Computed values

Crystal & Symmetry & System & Method & Remark & Result \\
\hline
PdRuSrAs₂ & No. 119 & - & DFT (r2SCAN) & - & average Bader charge of Sr 1.43 e; average Bader charge of Ru -0.11 e; average Bader charge of Pd -0.30 e; average Bader charge of As -0.51 e \\
Ba3SrIn4 & P4/mmm & - & DFT (r2SCAN) & - & N(EF) 0.11 per eV per atom \\
Cd₂SiP₄O₁₄ & No. 15 & - & DFT (r2SCAN) & - & formation enthalpy -2.3 eV/atom \\
RuFeCaGe₂ & No. 119 & ruthenium-99 Mössbauer spectra & DFT (r2SCAN) & - & isomer shift (IS) at the Ru site relative to Ru metal -0.42 mm/s; Ru quadrupole coupling constant 0.00 mm/s; Vzz(Ru) 0.025 ×10²¹ V/m²; electric field gradient asymmetry η at the ruthenium nucleus 0.00 \\
AlFe₃Ge & No. 166 & - & DFT (r2SCAN) & - & shortest Fe–Ge bond length 2.47 Å; shortest Fe–Al bond length 2.52 Å \\
Eu₂Ge & No. 62 & - & DFT (r2SCAN) & - & logarithmic volume derivative of the magnetic moment -0.01; modulus of hydrostatic compression 31.9 GPa \\
C₁₈H₃₀Ag₆N₄O₁₈S₂ & No. 2 & - & r²SCAN+rVV10 & - & stiffness coefficient c44 8.0 GPa; stiffness coefficient c55 5.6 GPa; stiffness coefficient c66 4.9 GPa; stiffness coefficient c14 -2.1 GPa; stiffness coefficient c15 5.9 GPa; stiffness coefficient c16 -1.6 GPa \\
C-type VP₃O₉ & No. 9 & - & hybrid DFT (HSE06) & - & magnitude of the largest V magnetic moment within atomic spheres 1.57 μB \\
Zn₄Pd₄La₃ & No. 12 & - & DFT (r2SCAN) & - & V/N 21 Å³ per atom \\
SnRh₄La₂As₃ & No. 115 & - & DFT (r2SCAN) & - & lanthanum 5d occupation number per atom 2.1; centre of gravity of the occupied La 5d states with respect to the Fermi energy -2.67 eV; lanthanum 4f occupation number per atom 0.2; centre of gravity of the occupied La 4f states with respect to the Fermi energy -1.97 eV; rhodium 4d occupation number per atom 8.3; centre of gravity of the occupied Rh 4d states with respect to the Fermi energy -2.77 eV \\
In₄YSrO₈ & No. 160 & - & DFT (r2SCAN) & - & lightness in the CIE L*a*b* color space 27; CIELAB a* 14; color parameter b* -11; colour coordinate C* (CIELAB) 18 \\
FeMnNa₂F₇ & No. 74 & - & r²SCAN+U & - & shortest Fe–F bond length 1.93 Å; shortest Mn–F bond length 2.05 Å; shortest Na–F bond length 2.22 Å \\
ZnRa₃Ge₂O₈ & No. 164 & - & DFT (r2SCAN) & - & V/N 16 Å³ per atom \\
Zr₄GeN₂ & No. 63 & - & DFT (r2SCAN) & metallic, and in good metals electrons carry most of the heat & ratio of bulk to shear moduli (K/G) 1.90; longitudinal sound velocity vL 6.61 km s⁻¹; sound velocity vT (shear mode) 3.68 km s⁻¹; average speed of sound 4.09 km s⁻¹; Debye temperature (ΘD) 488 K; minimum lattice contribution to the thermal conductivity 1.2 W/mK \\
Pd₄GeSi₃ & No. 6 & - & DFT (r2SCAN) & metallic, and in good metals electrons carry most of the heat & ratio of bulk to shear moduli (K/G) 2.47; longitudinal sound velocity vL 5.46 km s⁻¹; sound velocity vT (shear mode) 2.80 km s⁻¹; average speed of sound 3.14 km s⁻¹; Debye temperature (ΘD) 378 K; minimum lattice contribution to the thermal conductivity 1.0 W/mK \\
Ga₇Ni₂La₃ & No. 166 & - & DFT (r2SCAN) & - & average Bader charge of La 1.25 e; average Bader charge of Ni -0.50 e; average Bader charge of Ga -0.39 e \\